Calculated properties

1. InGaZnO4 in P2/m, Hf on In's site next to interstitial F, with its cations ordered, on the In site with 6 O neighbours at a mean 2.19 Å, net spin 1 μB at charge +1 and 0 μB at charge 0, in a metastable form at charge 0: HISS + one-dimensional multiphonon theory with HSE06 coupling (remark: other routes probably dominate; such values missed their lab check badly, and real capture can be far faster) direct non-radiative multiphonon capture cross-section for electrons at 300 K, defect initially in charge state +1 2.5e-16 cm²
2. c-Si, N–Sn complex (N_i–Sn_Si), M_tot = 0 μ_B at q = +1, M_tot = 1 μ_B at q = 0: HSE06 + one-dimensional multiphonon theory (remark: other routes probably dominate; such values missed their lab check badly, and real capture can be far faster) hole capture cross-section σp at 300 K via direct multiphonon emission, defect charge q = 0 before capture 1.8e-22 cm², hole capture cross-section σp at 450 K via direct multiphonon emission, defect charge q = 0 before capture 7.1e-21 cm², hole capture coefficient Cp at 300 K by direct multiphonon capture, initial charge state 0 2.8e-15 cm³/s, thermal activation energy of σp near 300 K, hole capture by the defect in charge state 0 0.24 eV
3. monoclinic HfO2, H–Mg complex (H_i–Mg_Hf), total magnetization (μB): 1 for q = -2, 0 for q = -3, metastable minimum for q = -2: HSE06 + one-dimensional multiphonon theory (remark: one charge is never the lowest (negative U); the pair isn't bound at some charges; one vibration describes it poorly; the host also self-traps holes; other routes probably dominate; such values missed their lab check badly, and real capture can be far faster) hole capture cross-section σp at 300 K via direct multiphonon emission, defect charge q = -3 before capture 8e-20 cm², hole capture cross-section σp at 150 K via direct multiphonon emission, defect charge q = -3 before capture 5.3e-20 cm², hole capture cross-section σp at 450 K via direct multiphonon emission, defect charge q = -3 before capture 2.4e-19 cm², hole capture coefficient Cp at 300 K by direct multiphonon capture, initial charge state -3 5.3e-13 cm³/s, thermal activation energy of σp near 300 K, hole capture by the defect in charge state -3 0.05 eV
4. α-Al2O3, substitutional Ta impurity at the Al site (Ta_Al), total magnetization (μB): 1 for q = -3, 0 for q = -4, metastable minimum for q = -3: r2SCAN + one-dimensional multiphonon theory with HSE06 coupling (remark: one charge is never the lowest (negative U); an unsure charge correction; other routes probably dominate; the repulsion is overstated; such values missed their lab check badly, and real capture can be far faster) direct non-radiative multiphonon capture cross-section for electrons at 300 K, defect initially in charge state -3 2.7e-23 cm²
5. 4H-SiC, substitutional vanadium impurity at the Si site neighboring a substitutional Cl impurity at the C site, on the quasi-cubic site of C and the quasi-cubic site of Si, net spin 3 μB at charge +1 and 2 μB at charge 0: DD-r2SCAN + one-dimensional multiphonon theory with HSE06 coupling (remark: the spin is unsure; from an extrapolated curve; near or past the s-wave limit, so it only shows fast capture; such values missed their lab check badly, and real capture can be far faster) direct non-radiative multiphonon capture cross-section for electrons at 300 K, defect initially in charge state +1 8.5e-14 cm²
6. wurtzite GaN in P63mc, vacancy–B complex (V_N–B_Ga), total magnetization (μB): 1 for q = +2, 0 for q = +1, metastable minimum for q = +1: r2SCAN + one-dimensional multiphonon theory with HSE06 coupling (remark: one charge is never the lowest (negative U); other routes probably dominate; such values missed their lab check badly, and real capture can be far faster) direct non-radiative multiphonon capture cross-section for electrons at 300 K, defect initially in charge state +2 1.3e-17 cm²